First-principles data

Q: What does r2SCAN give for a neutral zinc vacancy defect in Cd3ZnSe2Te2 (space group Amm2, #38) (32-atom supercell)?
A: The mean outward NN displacement Δr around the defect is -0.027 Å and the displacement d_max of the most displaced host atom is 0.212 Å.

Q: What does r2SCAN give for neutral aluminum on the gold site in Hf-Au-Al compound HfAuAl (space group F-43m, #216) (48-atom supercell)?
A: The mean outward NN displacement Δr around the defect is 0.012 Å and the displacement d_max of the most displaced host atom is 0.025 Å.

Task: estimate the r2SCAN result for a neutral zirconium vacancy defect (6-fold site) in zirconium zinc nitride Zr4ZnN3 (space group P63/mmc, #194) (48-atom supercell).
Answer: mean outward NN displacement Δr around the defect 0.110 Å and displacement d_max of the most displaced host atom 0.122 Å

Task: estimate the r2SCAN result for a neutral bismuth vacancy defect in Sc-Cu-Bi compound Sc2Cu2Bi (space group P4/mbm, #127) (30-atom supercell).
Answer: mean outward NN displacement Δr around the defect -0.078 Å and displacement d_max of the most displaced host atom 0.114 Å

Task: estimate the r2SCAN+D3(BJ) result for a neutral sulfur vacancy defect (next to 3 Pt) in HfPtS2Se2 (space group P3m1, #156) (24-atom supercell).
Answer: mean outward NN displacement Δr around the defect 0.050 Å and displacement d_max of the most displaced host atom 0.067 Å

Q: What does rVV10 give for a neutral Te vacancy (site 2 of 3) in Ge5Te6 (space group C2/m) (33-atom cell)?
A: The mean outward NN displacement Δr around the defect is 0.279 Å and the displacement d_max of the most displaced host atom is 0.479 Å.

Task: estimate the HSE06 result for a neutral tellurium vacancy defect in Na2SiTeO6 (space group R3, #146) (40-atom supercell).
Answer: mean outward NN displacement Δr around the defect 0.222 Å and displacement d_max of the most displaced host atom 0.272 Å

Task: estimate the r2SCAN result for a neutral sulfur vacancy defect (next to 3 Cd and 1 Mg) in magnesium cadmium sulfide Mg2Cd3S5 (space group Imm2, #44) (30-atom supercell).
Answer: mean outward NN displacement Δr around the defect -0.301 Å and displacement d_max of the most displaced host atom 0.563 Å

Task: estimate the r2SCAN result for neutral gallium on the indium site (site 1 of 5) in In5Ga2PSb6 (space group Cm, #8) (42-atom supercell).
Answer: mean outward NN displacement Δr around the defect -0.136 Å and displacement d_max of the most displaced host atom 0.162 Å

Q: What does HSE06 give for neutral selenium on the sulfur site (next to 4 Mg) in Mg3Cd3S2Se4 (space group P3m1, #156) (36-atom supercell)?
A: The mean outward NN displacement Δr around the defect is 0.094 Å and the displacement d_max of the most displaced host atom is 0.096 Å.

Q: What does r2SCAN give for neutral bismuth on the platinum site (next to 4 Bi and 8 Pt) in Mg-Pt-Bi compound MgPt6Bi (space group P4/mmm, #123) (32-atom supercell)?
A: The mean outward NN displacement Δr around the defect is 0.063 Å and the displacement d_max of the most displaced host atom is 0.168 Å.

Q: What does r2SCAN give for a neutral germanium vacancy defect (next to 2 Ge, 1 Ir and 5 Pt) in iridium platinum germanide IrPt3Ge4 (space group Pm, #6) (32-atom supercell)?
A: The mean outward NN displacement Δr around the defect is -0.028 Å and the displacement d_max of the most displaced host atom is 0.153 Å.